Compound & Space group & Functional & Effective hole mass along a direction 8° from the a axis [m_0] & b-axis hole mass m$_h$,b [m_0] & Effective mass of holes at 8° to the ab-plane normal [m_0] \\
\hline
Na$_3$Cr$_2$VO$_6$ & C2/m & r2SCAN+U & 2.0 & 6.5 & 9.0 \\